1. cubic RhPd3 [Pm-3m], neutral antisite rhodium on the palladium sublattice (Rh_Pd), supercell of 32 atoms: r2SCAN mean outward shift of the defect site's first shell of neighbours -0.019 Å, largest shift of a host atom 0.040 Å
2. orthorhombic InAl3As3Sb [Amm2], neutral aluminum monovacancy (V_Al) (next to 2 As and 2 Sb), supercell of 32 atoms: r2SCAN mean outward shift of the defect site's first shell of neighbours -0.232 Å, largest shift of a host atom 0.424 Å
3. CsAuI4O12 [C2], neutral O vacancy (site 4 of 6), 36-atom cell: PBEsol mean outward shift of the defect site's first shell of neighbours -0.044 Å, largest shift of a host atom 0.510 Å
4. Y8PtSe3S4 [R-3m], neutral Se-on-S antisite (site 1 of 2), 64-atom cell: r2SCAN mean outward shift of the defect site's first shell of neighbours 0.053 Å, largest shift of a host atom 0.053 Å
5. tetragonal Mg3Y2 [P4/mmm], neutral magnesium monovacancy (V_Mg) (site 3 of 4), supercell of 40 atoms: r2SCAN (remark: doubtful: the result may have an error that comes from the set-up or the analysis) mean outward shift of the defect site's first shell of neighbours -0.047 Å
6. orthorhombic S [P212121], neutral single vacancy (V_S) (site 1 of 4), supercell of 32 atoms: r2SCAN+D3(BJ) mean outward shift of the defect site's first shell of neighbours -0.893 Å, largest shift of a host atom 1.573 Å
7. cubic Cs2KIrH6 [Fm-3m], neutral antisite potassium on the cesium sublattice (K_Cs), supercell of 40 atoms: r2SCAN mean outward shift of the defect site's first shell of neighbours -0.074 Å, largest shift of a host atom 0.079 Å
8. rhombohedral YCo2Zn [R3m], neutral zinc monovacancy (V_Zn), supercell of 32 atoms: r2SCAN mean outward shift of the defect site's first shell of neighbours -0.030 Å, largest shift of a host atom 0.115 Å